DFT results

optB86b-vdW run on PtAuGa2 (Pmc2_1) (remark: doubtful: it includes the strain energy of another functional's geometry) finished: ΔEf = -0.44 eV/atom
PET-OMat-S (machine-learned potential) run on Cd4MgZnS6 (P1) finished: ΔEf = -0.80 eV/atom
PET-OMat-S (machine-learned potential) run on SrMgSn (Pnma) finished: ΔEf = -0.57 eV/atom
r²SCAN+D3(BJ) run on TaSnSSe3 (Pm), free-standing 2D crystal, 1 layer finished: ΔEf = -0.62 eV/atom
MACE-MPA-0 (machine-learned potential) run on Sc2TiRh3 (P4/mmm) finished: ΔEf = -0.93 eV/atom
HSE06 run on ordered Mo0.5W0.5Ru2Ni2 (Amm2) finished: ΔEf = 0.29 eV/atom
r²SCAN+rVV10 run on ScTiSi (P4/nmm) (remark: doubtful: it includes the strain energy of another functional's geometry) finished: ΔEf = -0.75 eV/atom
rev-vdW-DF2 run on Hf2CSb (R-3m) (remark: doubtful: it includes the strain energy of another functional's geometry) finished: ΔEf = -0.75 eV/atom
PBEsol run on ZnMoF6 (R-3) finished: ΔEf = -2.35 eV/atom
PBEsol run on Ra2NaAg3Si2S8 (P2) finished: ΔEf = -1.00 eV/atom
r2SCAN run on RhNi3 (Pmmn) finished: ΔEf = 0.02 eV/atom
r²SCAN+SOC run on BaMg2Ag2Ga2 (R-3m) (remark: doubtful: it includes the strain energy of another functional's geometry) finished: ΔEf = -0.29 eV/atom
PBEsol run on CoNiGe2 (Pmn2_1) finished: ΔEf = -0.35 eV/atom
PET-OMat-S (machine-learned potential) run on HfTa2WC4 (R3m) finished: ΔEf = -0.55 eV/atom
MS-B86bl run on ZrZn3 (P6_3/mmc) (remark: doubtful: it includes the strain energy of another functional's geometry) finished: ΔEf = -0.31 eV/atom
r2SCAN run on AgInSn (P2/m) finished: ΔEf = 0.05 eV/atom
r²SCAN+SOC run on SrAu2Al2 (P4/nmm) finished: ΔEf = -0.73 eV/atom
PBEsol run on Au4In5Sn3 (I-42m) finished: ΔEf = -0.23 eV/atom
WC run on CoMnS3 (P21/m) (remark: doubtful: it includes the strain energy of another functional's geometry) finished: ΔEf = -0.61 eV/atom
PBEsol run on Sc6AlN7 (Immm) finished: ΔEf = -1.92 eV/atom
HSE06 run on SnGeTe3 (Ima2) (remark: doubtful: it includes the strain energy of another functional's geometry) finished: ΔEf = -0.06 eV/atom
vdW-DF3-opt1 run on K2HgSnTe4 (I-42m) finished: ΔEf = -0.58 eV/atom
mBEEF run on Pd6AuSb2 (C2/m) (remark: doubtful: it includes the strain energy of another functional's geometry) finished: ΔEf = -0.40 eV/atom
optPBE-vdW run on Ag2GeSbS4 (Pmn2_1) (remark: doubtful: it includes the strain energy of another functional's geometry) finished: ΔEf = -0.23 eV/atom